Crystal  Space group  System  Theory  Remark  Result
gaseous Si2Br6  -  name: hexabromodisilane  ωB97M-V//ωB97X-D3(BJ)  -  Br 4p share of the extra electron's orbital in the relaxed anion 35 %; Si 3s share of the extra electron's orbital in the relaxed anion 31 %; Si 3p share of the extra electron's orbital in the relaxed anion 26 %; share of the extra electron's orbital in the relaxed anion that lies outside the free atoms' occupied shells 6 %; root-mean-square radius of the extra electron's orbital in the relaxed anion 2.6 Å
OH-terminated amorphous InGaZnO4 (6.9 OH/nm²)  -  reaction O-H* + O-AlMe(OiPr)* → (O)2Al(OiPr)* + CH4 (later ligand exchange; following O-H* + AlMe2(OiPr) → O-AlMe(OiPr)* + CH4; the grafted Al is bonded to two O of the surface), lateral cell area of 1.16 nm²  rev-vdW-DF2//r2SCAN+rVV10  r2SCAN+rVV10 missed its lab check on barriers; one patch of a glass that a learned potential made  activation barrier 2.05 eV; reverse barrier (from an intermediate) 1.83 eV
amorphous In-Ga oxide (In:Ga = 1:5)  -  O atom (bonded to 2 In and 2 Ga; 3.09 Å from the defect) at an O vacancy holding one H (charge -1; as H on metal; the missing O was bonded to 1 In and 3 Ga; nearest metals Ga at 1.5 Å, Ga at 2.1 Å, Ga at 2.1 Å, In at 2.3 Å and In at 3.5 Å)  HSE06 on r2SCAN geometries  such values missed their lab check; a learned potential made the glass; metals trap two of the electrons, and in HSE06 such forms are almost never as stable as charge +1  quadrupole coupling C_Q of ¹⁷O 3.24 MHz
gas-phase dissociative ionization e⁻ + SnH2Me2 → SnH2Me + CH3⁺ + 2 e⁻  -  -  PBE0-D3(BJ)//ωB97X-D3(BJ)  not checked against measurements  thermochemical threshold energy at 0 K 12.86 eV
HfCl4 on Si(111) terminated by one CH3 group per surface Si atom  -  coverage 0.87 × 10¹⁴ cm⁻², molecular state  RPA@PBEsol//r2SCAN+rVV10  not checked against measurements  adsorption energy (negative if bound) -0.28 eV
defect complex V_O + 2 H near the heterointerface of an amorphous Al2O3 film on amorphous InGaZn4O7  -  in the amorphous InGaZn4O7, 6.4 Å away from interface 1  HSE  one site in one model; shallow levels aren't counted; the passivant doesn't stay bonded at the defect; a nearby site is lower; a lower state of another sort isn't counted; includes a wider rearrangement of the stack  stable charge with the Fermi level at the VBM of amorphous InGaZn4O7 4 e; stable charge with the Fermi level at the CBM of amorphous InGaZn4O7 2 e
B-substituted wurtzite Al0.67Sc0.33N (2.08% cation-site substitution)  -  0 GPa, Al31Sc16BN48 quasirandom supercell, single configuration  r2SCAN+rVV10  -  effective coordination number of Al 4.0; mean bond length of Al 1.905 Å; effective coordination number of Sc 4.0; mean bond length of Sc 2.078 Å; effective coordination number of B 3.0; mean bond length of B 1.518 Å
Se vacancy near the interface of amorphous HfO2 on monolayer WSe2  -  1.6 Å into the 2D WSe2 monolayer from interface 2, 3 W nearest neighbours  r2SCAN+rVV10  one site in one model; the same calculation in HSE06 missed its lab check  effective correlation energy U (charge -1) 0.48 eV
CHNH2(ads) → CHNH(ads) + H(ads) on the Mo(321) surface  -  -  rev-vdW-DF2  -  N-H distance in the transition state (breaking bond) 1.31 Å; magnitude of the transition state's imaginary frequency (rigid slab) 1209 cm-1; net Bader charge on the adsorbate in the transition state -0.86 e; zero-point correction to the forward barrier -0.19 eV
an isolated pair of neutral Ru and Sn atoms  -  lowest electronic state found, head-on collision, by centre-of-mass energy  scalar-relativistic ωB97M-V  not checked against measurements  distance of closest approach (at 1 eV) 1.941 Å; distance of closest approach (at 3 eV) 1.861 Å; distance of closest approach (at 10 eV) 1.696 Å; distance of closest approach (at 30 eV) 1.482 Å; distance of closest approach (at 100 eV) 1.210 Å; distance of closest approach (at 300 eV) 0.952 Å
hydroxylated α-cristobalite SiO2(101) surface with a single-silanol density of 4.9 OH/nm²  -  etch step F2(g) → F (near the surface, with no covalent bond to it) + F (on the site's own Si), with none of the surface's bonds parted, where F isn't free, but shares its unpaired electron with O, 2.1 Å away (the first reaction of F2 near the Si-O back bond of (*O)3SiF), A = 1.63 nm² per surface cell  rev-vdW-DF2//r2SCAN+rVV10  r2SCAN+rVV10 missed its lab check on barriers; a lower path may exist; a spin crossing wasn't calculated; another bond may react more easily  activation barrier (from the adsorbed state) 1.05 eV; transition-state energy (relative to the separated reactants) 0.90 eV; overall barrier (largest rise from any state to a later one) 1.05 eV
an isolated pair of neutral S and Fe atoms  -  lowest electronic state found, relative to the separate atoms  scalar-relativistic PBE0  not checked against measurements  interaction energy (1.8 Å apart) -2.793 eV
Al1 As4 In3  #215  Ru_{i}, alloy with an ordered atomic arrangement  r2SCAN+rVV10 with HSE06 band edges  a lower state may be missing  zero phonon line (electron capture at charge +2) 0.66 eV; relaxation energy (electron capture at charge +2) 0.20 eV; mean phonon energy (electron capture at charge +2) 19 meV; lower bound on the Huang Rhys factor (electron capture at charge +2) 10.6; classical barrier to nonradiative capture (electron capture at charge +2) 0.26 eV; emission width at 300 K (electron capture at charge +2) 0.25 eV
B-tantalum pentoxide  #15  N_{i}  r2SCAN with HSE06 band edges  a lower state may be missing; the host's gap is unsure  transition level above valence band (0/-1) 2.92 eV; transition level below conduction band (0/-1) 1.82 eV; transition level above valence band (-1/-3) 3.58 eV; transition level below conduction band (-1/-3) 1.16 eV
CuAu-ordered GaAlAs2  #115  Mg_{Al}, chemically ordered alloy, elemental reservoirs (Δμ_i = 0 for all species)  rev-vdW-DF2 with HSE06 band edges  not checked against measurements  formation energy with Fermi level in mid gap 0.36 eV; most stable charge with Fermi level in mid gap -1 e
an isolated pair of neutral O and Ge atoms  -  lowest electronic state found, relative to the separate atoms  scalar-relativistic ωB97M-V  not checked against measurements  interaction energy (0.15 Å apart) 8667.1 eV; interaction energy (0.2 Å apart) 4936.4 eV; interaction energy (0.25 Å apart) 3124.2 eV; interaction energy (0.3 Å apart) 2114.5 eV; interaction energy (0.35 Å apart) 1432.2 eV; interaction energy (0.4 Å apart) 989.1 eV